First-principles data

ωB97X-D3(BJ) gives the YCl<sub>3</sub> + HCOOH → Y(HCOO)Cl<sub>2</sub> + HCl protolysis transition state in the gas phase (singlet reaction channel) a Y-Cl distance (breaking bond) of 2.70 Å, a Y-Cl Mayer bond order (breaking bond) of 0.47, a H-O distance (breaking bond) of 1.44 Å, a H-O Mayer bond order (breaking bond) of 0.17, a Y-O distance (forming bond) of 2.25 Å and a Y-O Mayer bond order (forming bond) of 0.72.
ωB97X-D3(BJ) predicts that the gas-phase ligand exchange YCl3 + Al(C2H5)3 → Y(C2H5)Cl2 + Al(C2H5)2Cl has a Y-Cl distance (reacting bond in the first reactant) of 2.43 Å, a Y-Cl Mayer bond order (reacting bond in the first reactant) of 1.02, a Hirshfeld charge on the Y in the first reactant of 0.87 e, a Al-C distance (reacting bond in the second reactant) of 1.96 Å, a Al-C Mayer bond order (reacting bond in the second reactant) of 1.03 and a Hirshfeld charge on the Al in the second reactant of 0.57 e.